At the r2SCAN on r2SCAN+rVV10 geometries level, a surface W atom (bonded to H and 10 W, and to C of the adsorbate; level with the adsorbate-free surface's top heavy atom) beside reacted thiophene (split into C4H4 (on W) and S (on W)) on clean W(110) (coverage 0.88 × 10¹⁴ cm⁻²) (remark: other products may be lower) shows a Bader charge of W (ground state) of 0.14 e and a Bader charge of W (with the core hole, counting its charge) of -0.44 e. At the r2SCAN+rVV10 level, one tungsten atom on an unsupported, defect-free monolayer of 1T-PtS$_2$ (as adsorbed) shows a Bader charge of W of 1.69 e, a Hirshfeld moment of W of 0.83 μB, a net spin moment of 2 μB, a shortest W-S distance of 2.26 Å and a shortest W-Pt distance of 2.51 Å. At the DFT (r2SCAN) level, tantalum at the tungsten position in 2H-tungsten diselenide (2H polytype, at the measured lattice, charge -1, atom: W with 6 Se at 2.52 to 2.53 Å, 3.3 Å from the defect) shows a Bader charge of W (ground state) of 1.05 e and a change in the Bader charge of W (from the perfect crystal) of -0.03 e. According to DFT (r2SCAN), a W atom (bonded to 3 O at 2.11 to 2.46 Å and 7 W at 2.65 to 3.23 Å; in the electrode's outer plane) in a stack of W(110)/m-HfO$_2$(010)/W(110) (+5.6 O/nm²) (remark: one small model of the interface) has a Bader charge of W (ground state) of 0.68 e. At the r2SCAN+rVV10 level, one tungsten atom on an unsupported 1H-WSe$_2$ monolayer with a pair of selenium vacancies stacked directly above one another in the two faces (as adsorbed) shows a Bader charge of W of 0.20 e, a Hirshfeld moment of W of 0.00 μB, a net spin moment of 0 μB, a shortest W-W distance of 2.42 Å and a shortest W-Se distance of 2.78 Å. According to DFT (r2SCAN), tungsten in place of an ruthenium atom in amorphous Ru$_{70}$Ta$_{30}$ (sample mean, one value per site) (remark: a learned potential made the glass) has a Bader charge of W of 0.43 e, a Bader volume of W of 14.8 Å³, a magnetic moment of W of 0.0 μB and a distance from W to its nearest atom of 2.49 Å. According to DFT (r2SCAN), W on Nb's site at the coherent twin boundary on (112) in Nb (space group Im-3m) (after sliding sideways from the ideal structure) has a Bader charge of W (on the site nearest the fault plane) of -1.00 e, a distance from W to its nearest atom (on the site nearest the fault plane) of 2.79 Å, a Bader charge of W (far from the fault) of -1.02 e, a distance from W to its nearest atom (far from the fault) of 2.819 Å and a relaxation volume (far from the fault) of -2.6 Å³. At the r2SCAN on r2SCAN+rVV10 geometries level, a W atom (bonded to 6 F, and to Ru of the surface) of intact adsorbed WF6 on clean Ru(0001) (coverage 0.99 × 10¹⁴ cm⁻²) shows a Bader charge of W (ground state) of 2.71 e, a Bader charge of W (with the core hole, counting its charge) of 2.33 e and an adsorbate's gain of Bader electrons with the core hole (which overstates the charge transfer) of 1.16. At the r2SCAN on r2SCAN+rVV10 geometries level, a W atom (in F5W; bonded to 5 F, and to 2 O of the surface) of reacted WF6 (split into F5W (on Hf and O) and F (on Hf)) on bare monoclinic HfO2(-111) (coverage 0.76 per nm²) (remark: other products may be lower) shows a Bader charge of W (ground state) of 3.28 e. At the DFT (r2SCAN) level, W_Ta at the unstable stacking fault along the 1/2[1$\bar{1}$1] slip path on (110) in cubic Ta (tantalum metal) (space group Im$\bar{3}$m) shows a Bader charge of W (on the site nearest the fault plane) of -0.93 e, a distance from W to its nearest atom (on the site nearest the fault plane) of 2.762 Å, a Bader charge of W (far from the fault) of -0.94 e, a distance from W to its nearest atom (far from the fault) of 2.811 Å and a relaxation volume (far from the fault) of -2.5 Å³. According to DFT (r2SCAN), a W atom (bonded to 2 O at 2.17 to 2.18 Å and 7 W at 2.75 to 3.25 Å; in the electrode's outer plane that the polarization points towards) in a stack of orthorhombic-phase Hf$_{0.5}$Zr$_{0.5}$O$_2$ layer contacted on both sides by tungsten (001) (remark: one small model of the interface) has a Bader charge of W (ground state) of 0.46 e. According to r2SCAN on r2SCAN+rVV10 geometries, a W atom (in Cl5W; bonded to 5 Cl, and to O of the surface) of reacted WCl6 (split into Cl5W (on Ir and O) and Cl (on Ir)) on (2×2) phase of fcc-site O on Ir(111) at 1/4 ML coverage (coverage 0.98 × 10¹⁴ cm⁻²) (remark: other products may be lower) has a Bader charge of W (ground state) of 2.46 e, a Bader charge of W (with the core hole, counting its charge) of 2.02 e and an adsorbate's gain of Bader electrons with the core hole (which overstates the charge transfer) of 1.17.